Simulation summary

[r²SCAN] α-BaSnP2O8: computed band gap = 4.80 eV; vs measured: optical gap 3.65 eV (UV absorption edge, UV-Vis absorption)
[HSE06] LaPt3B [Pm-3m]: volume = 17.0 Å³/atom
[HSE06] CsSnCl3 [I4/mcm], keeping the CsSnBr3 lattice: lowest optical phonon at the zone centre (negative if imaginary) = -146.5 cm⁻¹
[PET-OMat-S (machine-learned potential)] Li6AsP [P-3m1], 2 + 2 superlattice: energy of formation = -0.72 eV/atom
[r²SCAN] GaAlN2 [R3m]: volume = 10.9 Å³/atom
[r2SCAN+D3(BJ)] POF [P1]: highest zone-centre vibration of the computed cell = 948.0 cm⁻¹
[GGA-PBEsol] K2CdSiS4 [C2] (remark: doubtful: it relaxed to a cell whose proportions differ from the given one's by over 8%): volume = 25.7 Å³/atom
[HSE06] Be4CdZn3Se8 [P3m1]: computed band gap = 2.57 eV